cuprosklodowskite (CuU2Si2O10(OH)2·6H2O): theory against experiment

Density
- calculated, r²SCAN: 3.88 g/cm³
- calculated, r²SCAN+U: 3.88 g/cm³
- measured: 3.83 g/cm³ (cuprosklodowskite)